When a freestanding sheet of Ta2Cr2O11 (space group R-3m, No. 166) (1-layer) is calculated with rVV10, the calculated band gap Eg is 1.87 eV. We ran GGA-PBEsol on Ag4Cu3Ni2 (space group C2/m, No. 12) and found that its average volume per atom is 13.5 Å³/atom. When neutral Pd on the In site (next to 12 Pd) in Pd7In3 (space group C2/m, No. 12) (supercell of 30 atoms, under palladium-rich conditions) is calculated with vdW-DF-C09 (remark: doubtful: it includes the strain energy of another functional's geometry), the defect formation enthalpy ΔHf is 0.20 eV. We ran r2SCAN+rVV10 on ZnSnSCl2 (space group Cmcm, No. 63) and found that its formation energy from the elements is -1.06 eV/atom. We ran r²SCAN on Fe4CoNi3 (space group I4/mmm, No. 139) and found that its total spin moment ms of the cell is 60.85 μ_B and its maximum spin magnetic moment on a single atom is 2.981 μ_B. We ran GGA-PBEsol on the neutral Te vacancy (next to 3 Cd and 3 Sn) in Cd4SnS3Te2 (space group Cm, No. 8) (30-atom simulation cell, with respect to the elemental phases) and found that its defect formation enthalpy ΔHf is 1.26 eV. We ran r2SCAN+rVV10 on Co3CuAl4 (space group P4/mmm) and found that its calculated band gap Eg is 0.00 eV. We ran r²SCAN on a neutral Rh vacancy (next to 7 Al and 1 Ti) in TiRh6Al5 (space group Cmmm) (36-atom cell) and found that its average displacement of first-nearest-neighbor atoms away from the defect site is -0.098 Å and its maximum host-atom displacement is 0.128 Å. When a substitutional S impurity at the As site (next to 1 Al and 3 Ga) in Ga2Al2AsSb3 (space group Pm, No. 6) (1 out of 4) is calculated with r²SCAN (remark: doubtful), the substitution energy is 0.33 eV. We ran TM on a substitutional Hf impurity at the Zr site in C15 ZrCo2 (space group Fd-3m, No. 227) (1 out of 8) and found that its N(E) within ~0.4 eV of EF is 1.267 states/eV per atom. When Ti2Pt2Se5Te3 (space group P3m1, No. 156) is calculated with HSE06+D3(BJ), the maximum spin magnetic moment on a single atom is 0.175 μ_B. When Cs2InCrI6 (space group Fm-3m, No. 225) is calculated with r²SCAN (remark: not the ground state), the average volume per atom is 43.2 Å³/atom. We ran r²SCAN on a substitutional Sn impurity at the P site (site 2 of 4) in SrP3 (space group C2/m, No. 12) (1 out of 24) (remark: doubtful) and found that its substitution energy is 0.86 eV. When a neutral Se vacancy in MgCd3SeTe3 (space group Amm2) (32-atom cell, from the pure elements) is calculated with r²SCAN, the defect formation enthalpy ΔHf is 3.12 eV. When a substitutional Co impurity at the Ru site (site 2 of 3) in V2Mn3Ru3 (space group R3m, No. 160) (1 out of 12) is calculated with r²SCAN (remark: doubtful), the a-axis lattice constant is 4.229 Å, the cell length c is 20.74 Å, the doped-site bond distance d_avg, averaged over the 14 nearest neighbours is 2.750 Å and the change in cell volume per atom is -0.710 %. When a (100) surface slab of BaCuGe3 (thickness: approx. 9 Å, indexing: ordered cell, substitution: Au for outermost Cu) is calculated with GGA-PBEsol, the E_vac − EF is 3.67 eV. We ran HSE on a substitutional Mn impurity at the vanadium site (site 4 of 4) in HfV8Mo3 (space group P3m1, No. 156) (1 out of 24) and found that its substitution energy is 1.52 eV. We ran r²SCAN on Re substituting for Pd in L12 Pd3Sn (space group Pm-3m) (1 in 24) and found that its a-axis lattice constant is 4.011 Å, its doped-site bond distance d_avg, averaged over the 12 nearest neighbours is 2.829 Å and its change in cell volume per atom is 0.182 %. We ran HSE on CdHgZn3Te5 (11-20) (space group R3m, No. 160) (4.4 Å thick) and found that its calculated smallest direct gap is 2.733 eV. We ran HISS on KLiCu2Cl4 (001) (space group I222, No. 23) (8.0 Å thick) and found that its CBM depth below vacuum is 2.22 eV. When the (010) surface of Y6BiSe5 (space group C2/m) (12.3 Å film) is calculated with HISS, the calculated band gap Eg is 0.00 eV. When a substitutional Ta impurity at the Nb site in Nb2Mn3Ge (space group P63/mmc, No. 194) (1 out of 12) is calculated with SOGGA (remark: doubtful: it includes the strain energy of another functional's geometry), the substitution energy is -0.13 eV. We ran DFT-LDA on SrMg3C8 (space group Cm) (remark: doubtful: it includes the strain energy of another functional's geometry) and found that its excess enthalpy over a mechanical mixture of C2/m MgC2 and C2/m SrC2 is 62.61 meV/atom. We ran r²SCAN on a substitutional Co impurity at the Si site (next to 4 Si) in GeSi2 (space group Pmna, No. 53) (1 out of 16) and found that its substitution energy is 1.79 eV.